First-principles data

Ba13In2 (space group #2); r2SCAN; electrons per atom (filled shells, Ba 5p): 6.0; band centre from the Fermi level (filled shells, Ba 5p): -14.68 eV; electrons per atom (filled shells, In 5s): 1.7; band centre from the Fermi level (filled shells, In 5s): -4.93 eV; electrons per atom (filled shells, In 5p): 3.5; band centre from the Fermi level (filled shells, In 5p): -0.81 eV
CrPuS3 (space group #62); r2SCAN; electrons per atom (filled shells, Cr 3d): 4.7; band centre from the Fermi level (filled shells, Cr 3d): -2.79 eV; electrons per atom (filled shells, Pu 6d): 2.1; electrons per atom (filled shells, Pu 5f): 5.3; band centre from the Fermi level (filled shells, Pu 5f): -1.14 eV; electrons per atom (filled shells, S 3p): 4.5
PaPuO6 (space group #87); r2SCAN; electrons per atom (filled shells, Pa 6d): 1.4; band centre from the valence band top (filled shells, Pa 6d): -3.00 eV; electrons per atom (filled shells, Pa 5f): 1.5; band centre from the valence band top (filled shells, Pa 5f): -1.73 eV; electrons per atom (filled shells, Pu 6d): 1.5; band centre from the valence band top (filled shells, Pu 6d): -3.48 eV
Sc4PS4 (space group I4/m); r2SCAN; electrons per atom (filled shells, Sc 3d): 1.8; electrons per atom (filled shells, P 3p): 4.0; band centre from the Fermi level (filled shells, P 3p): -2.40 eV; electrons per atom (filled shells, S 3p): 4.8; band centre from the Fermi level (filled shells, S 3p): -4.57 eV
BaLa2NiO5 (space group #71); r2SCAN+U; electrons per atom (filled shells, Ba 5p): 5.9; band centre from the valence band top (filled shells, Ba 5p): -11.84 eV; electrons per atom (filled shells, La 5d): 1.3; band centre from the valence band top (filled shells, La 5d): -2.53 eV; electrons per atom (filled shells, La 4f): 0.2; band centre from the valence band top (filled shells, La 4f): -1.61 eV
C16H16N2O3 (space group #2); r2SCAN+rVV10; electrons per atom (filled shells, C 2p): 2.7; band centre from the valence band top (filled shells, C 2p): -5.50 eV; electrons per atom (filled shells, H 1s): 0.7; band centre from the valence band top (filled shells, H 1s): -5.95 eV; electrons per atom (filled shells, O 2p): 4.5; band centre from the valence band top (filled shells, O 2p): -3.87 eV
YScRuPt (space group P4mm); r2SCAN; electrons per atom (filled shells, Y 4d): 2.1; band centre from the Fermi level (filled shells, Y 4d): -2.53 eV; electrons per atom (filled shells, Sc 3d): 1.7; band centre from the Fermi level (filled shells, Sc 3d): -2.46 eV; electrons per atom (filled shells, Ru 4d): 7.5; band centre from the Fermi level (filled shells, Ru 4d): -1.93 eV
Zr10Sn7 (space group #162); r2SCAN; electrons per atom (filled shells, Zr 4d): 3.1; band centre from the Fermi level (filled shells, Zr 4d): -1.57 eV; electrons per atom (filled shells, Sn 5s): 1.3; band centre from the Fermi level (filled shells, Sn 5s): -7.74 eV; electrons per atom (filled shells, Sn 5p): 3.0; band centre from the Fermi level (filled shells, Sn 5p): -2.54 eV
BaSr2Mg3 (space group #123); r2SCAN; electrons per atom (filled shells, Ba 5p): 6.0; band centre from the Fermi level (filled shells, Ba 5p): -14.23 eV
TlLuSiS4 (space group P212121); r2SCAN; electrons per atom (filled shells, Tl 6s): 1.9; band centre from the valence band top (filled shells, Tl 6s): -3.74 eV; electrons per atom (filled shells, Tl 6p): 0.7; electrons per atom (filled shells, Lu 5d): 1.8; electrons per atom (filled shells, Lu 4f): 14; band centre from the valence band top (filled shells, Lu 4f): -3.88 eV
Ce4UO8S2 (space group #166); r2SCAN+rVV10; electrons per atom (filled shells, Ce 5d): 1.5; band centre from the Fermi level (filled shells, Ce 5d): -4.40 eV; electrons per atom (filled shells, Ce 4f): 1.0; band centre from the Fermi level (filled shells, Ce 4f): -2.00 eV; electrons per atom (filled shells, U 6d): 1.5; band centre from the Fermi level (filled shells, U 6d): -5.75 eV
TaRh2Cu (space group P4/mmm); r2SCAN; electrons per atom (filled shells, Ta 5d): 3.8; band centre from the Fermi level (filled shells, Ta 5d): -4.01 eV; electrons per atom (filled shells, Rh 4d): 8.3; band centre from the Fermi level (filled shells, Rh 4d): -3.44 eV; electrons per atom (filled shells, Cu 3d): 9.7; band centre from the Fermi level (filled shells, Cu 3d): -3.41 eV